Calculated properties

Task: estimate the DFT (r2SCAN) result for a (010)-oriented monoclinic TaPt₅ surface (C2/m) (7.8 Å thick).
Answer: average nearest-neighbour interatomic distance 2.660 Å, vertical distance between the film's topmost and bottommost nuclei 5.780 Å and shortest interatomic distance d_min 2.603 Å

Q: What does rVV10 give for Pt2BiSe3 (R-3m)?
A: The electronic density of states near the Fermi level (within about 0.4 eV) is 0.476 states/eV per atom.

Q: What does DFT (r2SCAN) give for a (100)-oriented tetragonal In₂AlN₃ surface (I-4m2) (8.4 Å thick)?
A: The ionization potential (IP) is 5.30 eV.

Task: estimate the hybrid DFT (HSE06) result for a (001) slab of IrSbAs (ca. 9 Å thick, in the ordered crystal's own setting, outermost As sites occupied by Bi).
Answer: computed bandgap 0.00 eV

Task: estimate the MS1 result for the point defect Zr_Nb (8-fold site) in rhombohedral Nb₃Ru₄In (R-3m) (site fraction 1/12) (remark: doubtful: it includes the strain energy of another functional's geometry).
Answer: ΔE_sub -0.90 eV

Q: What does GFN1-xTB (tight binding) give for hexagonal NbMo₃Se₈ (P-6m2) (remark: doubtful: it relaxed to a cell whose proportions differ from the given one's by over 8%)?
A: The electronic density of states near the Fermi level (within about 0.4 eV) is 0.308 states/eV per atom.

Q: What does SOGGA give for a neutral Ba vacancy in BaSrPdAg (F-43m) (32-atom cell)?
A: The electronic density of states near the Fermi level (within about 0.4 eV) is 0.454 states/eV per atom.

Task: estimate the DFT (PBEsol) result for a (110)-oriented cubic TiNbMnRu surface (F-43m) (4.3 Å thick).
Answer: magnetic moment per atom 0.24 Bohr magnetons per atom

Q: What does MS-PBEl give for a neutral Sb vacancy in In3SbSe2 (I4/mmm) (30-atom cell, from the pure elements) (remark: doubtful: it includes the strain energy of another functional's geometry)?
A: The defect formation enthalpy ΔHf is 0.90 eV.

Q: What does DFT (PBEsol) give for Pt substituting for Cu (9-fold site) in Zr3Cu4Ge2 (P31m) (1 in 12)?
A: The ΔE_sub is -1.04 eV.

Q: What does vdW-DF2 give for a (11-20)-oriented hexagonal Co₃PdNi₂ surface (P-6m2) (6.3 Å thick)?
A: The electronic density of states near the Fermi level (within about 0.2 eV) is 1.315 states/eV per atom, the spin polarization P close to the Fermi level is -74.86 % and the largest single-site spin moment (m_max) is 1.919 μ_B.

Task: estimate the DFT (r2SCAN) result for a (110) film of GaN (about 8 Å thick, with Al for the outermost Ga).
Answer: absorbed-to-incident intensity ratio I_abs/I0 at 589 nm (free-standing film) 2.564 % and absorbed-to-incident intensity ratio I_abs/I0 at 193 nm (free-standing film) 17.20 %

Task: estimate the DFT (r2SCAN) result for the point defect Mo_Sn in orthorhombic strontium stannate (SrSnO₃) (Imma) (site fraction 1/8).
Answer: net spin magnetic moment per cell 2 μ_B

Q: What does DFT (PBEsol) give for orthorhombic dichromium carbide (Cr₂C) (Fddd)?
A: The ΔHf is -0.02 eV/atom.

Task: estimate the DFT (r2SCAN) result for the point defect Cu_Ca in cubic calcium fluoride (CaF₂) (Fm-3m) (site fraction 1/16).
Answer: a 5.412 Å, ⟨d⟩ from the doped site to its 8 NNs 2.245 Å and ΔV_atom/V_atom -1.493 %

Q: What does MS-B86bl give for monoclinic GePTe₃ (P2₁/m) (remark: doubtful: it includes the strain energy of another functional's geometry)?
A: The ΔHf is 0.10 eV/atom.